formula; space group; system; method; τ_ideal [GPa]; shear strain at peak stress [%]
tetragonal FeAl2B2; #127; plane: (0 0 1), along: 1 0 0; PBEsol; 17.9; 22
tetragonal Sc2WCoOs4B2; #127; plane: (0 0 1), along: 1 0 0; PBEsol; 27.1; 20
Mg6Ti8N7; P-3m1; plane: (0 0 1), along: 1 0 0; PBEsol; 1.9; 4